| Formula | Space group | Case | Method | Remark | Result |
|---|---|---|---|---|---|
| S4 Se2 Zr3 | C2/m, monoclinic | - | HSE06@PBE | doubtful: the step to a band edge, which was taken from another method's bands, may not hold here | theoretical bandgap energy 1.33 eV |
| Be2 Na2 O3 (001) | P2<sub>1</sub>/c, monoclinic | slab thickness = 4.9 Å | DFT-r2SCAN | - | E<sub>vac</sub> − E<sub>CBM</sub> 1.36 eV |
| Rb2KTaO8 | I-42m | - | DFT-PBEsol | - | electron effective mass m* 1.44 m₀ |
| La1 Nb2 O14 Y5 | C2/m, monoclinic | - | SevenNet-0+D3(BJ) (machine-learned potential) | - | K<sub>0</sub> 137 GPa |